First-principles data

Task: estimate the r2SCAN meta-GGA result for a (010)-oriented surface of Cd3BeS4 (cadmium beryllium sulfide) (Pmn2_1).
Answer: surface energy 0.43 J/m²

Q: What does r2SCAN meta-GGA give for Hf3C2O(010) surface (Immm)?
A: The surface energy is 1.78 J/m².